Simulation summary

BaCu$_2$P$_2$ in I4/mmm | PET-OMat-S (machine-learned potential) | formation energy -0.54 eV/atom
ordered Sc$_2$Cd$_{0.5}$Zn$_{0.5}$Cu in R$\bar{3}$m, (0001) in-plane biaxial strain of -0.75% | BEEF-vdW | density of states within about 0.2 eV of the Fermi level 0.955 states/eV per atom
Ti2NbCo6Ni3 in R3m, +1% biaxial strain in the (11-20) plane | DFT-PBEsol | density of states within about 0.4 eV of the Fermi level 1.153 states/eV per atom | energy relative to the unstrained cell 3.112 meV/atom | mean in-plane stress, positive in tension 4.299 GPa
distorted-rutile NbO$_2$ in I4$_1$/a, at 3 gigapascals | DFT-PBEsol (remark: without LO-TO splitting) | highest zone-center phonon 767 cm-1